At the PBEsol ΔSCF on r2SCAN+rVV10 geometries level, a surface Zr atom (bonded to 6 O, and to N of the adsorbate; 1.2 Å below the adsorbate-free surface's top heavy atom) beside reacted trisilylamine (split into SiH3 (on O) and H6NSi2 (on Zr)) on bare m-ZrO2(-111) surface (coverage 0.75 per nm²) (remark: its lab check passed, but had no case like this; other products may be lower; less sure for a transition metal in a compound) shows a core-level Zr 3d5/2 binding-energy shift (relative to the substrate's own line) of -0.28 eV. According to r2SCAN, Ti on Ge's site in rutile GeO2 (P42/mnm) (net spin 0 μB at charge 0 and 1 μB at charge -1) (remark: one charge would lose its carrier to a band; such energies were too low in their lab check) has a vertical photoionization energy (electron release from charge -1) of 0.28 eV and a vertical emission energy if radiative (hole capture at charge -1) of 2.23 eV. At the optB88-vdW//rev-vdW-DF2 level, dissociation of adsorbed N(CH3)2 into CH3NCH2* and H* on Al-terminated Al3Ta(110) (remark: not checked against measurements) shows a reaction energy (each species adsorbed separately) of 0.98 eV. At the r2SCAN+rVV10 level, the reaction NH3(g) + H* → NH2* + H2(g) (exchange with a surface group; the molecule's H atom bonds to the surface group's H atom, and the rest of the molecule stays on the surface) at a surface Al atom on otherwise clean AlN(11-20) surface (1.07 nm² cell) (remark: not checked against measurements) shows an adsorption energy before reaction (negative if bound) of -2.17 eV, a reaction energy (from the separated reactants to the separated products) of -0.79 eV, a reaction energy (from the separated reactants to the adsorbed products, before desorption) of -1.05 eV and a desorption energy of the gaseous product of 0.25 eV. According to HSEsol, an O vacancy defect complexed with Cu at the Zn position in wurtzite zinc oxide (in its lowest form at each charge) (remark: not checked against measurements) has a relaxation volume (charge -1, Fermi level at the valence band top) of -11.3 Å³, a relaxation volume (charge -1, Fermi level at the conduction band bottom) of -13.7 Å³, a slope of the formation energy with tensile biaxial strain in the (001) plane (charge -1, Fermi level at the valence band top) of 142 meV/%, a slope of the formation energy with tensile strain under uniaxial stress along [100] (charge -1, Fermi level at the valence band top, minimum over orientations) of 30 meV/% and a slope of the formation energy with tensile strain under uniaxial stress along [100] (charge -1, Fermi level at the valence band top, maximum over orientations) of 43 meV/%. According to LAK + defect scattering theory, a substitutional Ge impurity in tungsten (Im-3m, cubic) (remark: spin-orbit coupling would change it) has a residual resistivity in the dilute limit of 12.1 μΩ cm per at.%. According to LAK on r2SCAN geometries, a Ga atom (bonded to 4 O at 1.84 to 1.86 Å) in amorphous Ga-Zn-O with Ga:Zn = 1:2 (defect-free, quenched sample 1) (remark: such values missed their lab check; a learned potential made the glass) has a quadrupole coupling C_Q of ⁷¹Ga of 9.4 MHz. According to RPBE on r2SCAN geometries, Si hopping between interstitial positions in Ta4N5 (I4/m, tetragonal) (remark: not checked against measurements) has a migration barrier (in all three dimensions) of 4.28 eV and a solution energy at the highest saddle (against bulk Si) of 7.13 eV. According to scalar-relativistic Hartree-Fock, a pair of neutral P and Rh atoms in vacuum (lowest electronic state found, head-on collision, by centre-of-mass energy) (remark: not checked against measurements) has a distance of closest approach (at 1000 eV) of 0.539 Å and a distance of closest approach (at 3000 eV) of 0.3673 Å. At the G0W0 from r2SCAN + r2SCAN relaxation energies level, As at an interstitial site in ordered Hf0.5Zr0.5O2 (P21, monoclinic) (an ordered alloy) (remark: a lower state may be missing; an unsure finite-size correction; the host's gap may be too narrow; not converged with the cell's size; not checked against measurements) shows a transition level above valence band (+5/+3) of 2.06 eV. According to transition-state theory on optB88-vdW//r2SCAN+rVV10 (no better than guessing on published processes), the initial uptake of bis(ethylcyclopentadienyl)ruthenium after the inhibitor iodoethane (100 Pa; a full layer wherever it stays) on clean Ru(0001) vs. a-Si3N4 bearing 4.3 NH2/nm² and 4.3 NH/nm² (precursor at 10 Pa) (remark: r2SCAN+rVV10 missed its lab check on sticking probabilities; first steps on ideal surfaces, not a film's selectivity; one patch of a glass that a learned potential made; the slab has a lower form; this approach missed its lab check on selectivity; uptake on Ru(0001) is rough; uptake on Si3N4 is rough) has a log10 of the uptake rate on Ru(0001) over that on Si3N4 (150 °C) of 12.2, a log10 of the uptake rate on Ru(0001) over that on Si3N4 (250 °C) of 9.8 and a log10 of the uptake rate on Ru(0001) over that on Si3N4 (350 °C) of 8.2. According to r2SCAN, N-doped monoclinic ZrO2 (P21/c) with N on 6.25% of anion sites and charge-compensating vacancies on 3.12% of O sites (stress-free, Zr32O58N4 cell) (remark: not checked against measurements) has a mean optical permittivity of 5.00. According to rev-vdW-DF2, the elementary step CH3CH2CH2* → CH3CH2CH* + H* at the Al/Sc-terminated (111) surface of Al3Sc has a C-H distance in the transition state (breaking bond) of 1.60 Å, a magnitude of the transition state's imaginary frequency (rigid slab) of 1118 cm-1, a net Bader charge on the adsorbate in the transition state of -1.44 e and a zero-point correction to the forward barrier of -0.17 eV. According to r2SCAN ΔSCF on HSE06 geometries, a Si atom (bonded to 4 O at 1.59 to 1.62 Å; 4.0 Å into the amorphous SiO2 from the interface) in a stack of SiO2 on 3C-SiC(001) (remark: atoms' shifts narrowly missed their lab check; one small model of the interface; the frozen core made Si's shifts 12% too large in test molecules; includes this model's interface dipole) has a core-level Si 2p binding-energy shift (relative to the mean line inside the 3C-SiC) of 2.36 eV. At the RPBE//r2SCAN+rVV10 level, the reaction OH(surface) + 1/2 Cl2(g) → Cl(surface) + 1/2 O2(g) + 1/2 H2(g) on hydroxylated bixbyite Y2O3(111) (3.1 bridging OH nm⁻²) after exchange of 2.1 OH nm⁻² for Cl (1.94 nm² cell) (remark: not checked against measurements) shows a mean reaction energy (from zero up to this coverage) of 0.69 eV. According to PBEsol, HfO2 (polar orthorhombic, Pca2_1) co-doped with Al on 6.25% and Y on 6.25% of cation sites, with charge-compensating vacancies on 3.12% of the O sublattice (stress-free, one quasi-random Hf28Al2Y2O62 cell) (remark: not checked against measurements; the polar phase is strongly distorted; uncertain, as one strain is very soft) has a Hill bulk modulus of 126 GPa and a Hill shear modulus of 39 GPa.